| Compound | Functional | d(Cu)_min at the bottom of the step [Å] | Bader partial charge at the base of the step [e] | Absolute Hirshfeld spin magnetic moment at the base of the step [μB] |
|---|---|---|---|---|
| single In adatom at a type-A step edge (square microfacet) of Cu(111) | r2SCAN+rVV10 | 2.64 | 0.34 | 0.00 |